interstitial H in a non-crystalline In-Ga-Zn mixed oxide (In:Ga:Zn = 3:1:1 by moles of metal), 168-atom sample no. 5, Fermi level at the conduction band minimum, against ½H2; HSE06 (relaxed in HSE06) (remark: a learned potential made the glass; not checked against measurements; includes a lasting rearrangement of the glass); formation energy E_f at the most favorable site for OH with two neighboring trapped electrons at charge -1 -0.12 eV
amorphous InZnO_x (In/Zn = 1/5), O atom (bonded to 3 In; 2.28 Å from the defect) at interstitial H (charge -1; as H on metal; nearest metals Zn at 1.7 Å, Zn at 1.7 Å, In at 2.7 Å, In at 3.0 Å and Zn at 3.0 Å); HSE06 on r2SCAN geometries (remark: such values missed their lab check; a learned potential made the glass; usually not the lowest form at this charge); ¹⁷O quadrupolar coupling constant C_Q 4.60 MHz
gaseous WH3, name: tungsten trihydride; ωB97X-D3(BJ); vibrational wavenumber in the harmonic approximation (mode 1 out of 6, lowest first) 418 cm⁻¹; vibrational wavenumber in the harmonic approximation (mode 2 out of 6, lowest first) 697 cm⁻¹; vibrational wavenumber in the harmonic approximation (mode 3 out of 6, lowest first) 698 cm⁻¹; vibrational wavenumber in the harmonic approximation (mode 4 out of 6, lowest first) 1963 cm⁻¹; vibrational wavenumber in the harmonic approximation (mode 5 out of 6, lowest first) 1963 cm⁻¹; vibrational wavenumber in the harmonic approximation (mode 6 out of 6, lowest first) 1995 cm⁻¹
gaseous Ta(OH)2, name: dihydroxotantalum; B2GP-PLYP-D3(BJ)//ωB97X-D3(BJ) (remark: not checked against measurements; spin-contaminated); vertical photodetachment energy of the anion 0.56 eV
silicon (100) surface (2×1) whose dimers each carry one hydrogen atom and one OH group, with all the groups on the same side of the row, C atom (in C3H6O2; bonded to 2 O and C, and to Si of the surface) of reacted EtCOOH (inserted into a surface Si-Si bond), coverage 0.85 per nm²; HSE06 ΔSCF on r2SCAN+rVV10 geometries (remark: not checked against measurements; other products may be lower); core-level C 1s binding-energy shift (relative to C bonded to 2 O and C in gaseous EtCOOH) -3.37 eV
amorphous In-Ga oxide (In:Ga = 1:1), In atom (neighbours O at 2.07, 2.15, 2.16, 2.19 and 2.30 Å; nearest metal Ga at 3.08 Å; 4.47 Å from the defect) at interstitial H (charge 0; as H on metal; nearest metals Ga at 1.9 Å, Ga at 2.5 Å, In at 2.7 Å, Ga at 2.7 Å and In at 2.7 Å); r2SCAN (remark: a learned potential made the glass; this method's Ga and In couplings were 30 to 70% too small in two measured radicals; the isotropic part lacks core polarization; this form is never the stable one in HSE06); ¹¹⁵In Fermi contact hyperfine coupling 78.5 MHz; ¹¹⁵In A-tensor principal value (smallest by absolute value) 73.8 MHz; ¹¹⁵In hyperfine coupling tensor principal component (intermediate in magnitude) 74.1 MHz; principal value of A(¹¹⁵In) with the largest magnitude 87.5 MHz
pair of neutral B and Pb atoms in vacuum, lowest electronic state found, classical scattering by the repulsive part of the potential, by centre-of-mass energy; scalar-relativistic LDA (remark: not checked against measurements); momentum-transfer cross section at 100 eV 2.85 Å²; momentum-transfer cross section at 300 eV 1.65 Å²; momentum-transfer cross section at 1000 eV 0.797 Å²; momentum-transfer cross section at 3000 eV 0.359 Å²
gas-phase reaction InMe2(OiPr) + NH3 → InMe(NH2)(OiPr) + CH4; PBE0-D3(BJ) (remark: not checked against measurements); ΔrH(298 K) -27.7 kJ mol⁻¹; reaction entropy at 298 K and 1 bar -15 J/(mol K)